{"compound": "Si dangling bond (backed by two Si and one O) with added SH near the interface of HfO2/SiO2 on Si(001)", "system": "0.6 Å into the Si from interface 1, the upper (001) face of Si against SiO2", "method": "DFT-HSE06", "remark": "one site in one model", "net spin moment (charge state 0) [μB]": 0.00}
{"compound": "elementary step CH₃CH₂CH₂* → CH₃CHCH₂* + H* at the Al/Rh-terminated (110) surface of RhAl", "method": "rev-vdW-DF2", "C-H distance in the transition state (breaking bond) [Å]": 1.35, "magnitude of the transition state's imaginary frequency (rigid slab) [cm-1]": 294, "net Bader charge on the adsorbate in the transition state [e]": -0.12, "zero-point correction to the forward barrier [eV]": -0.11}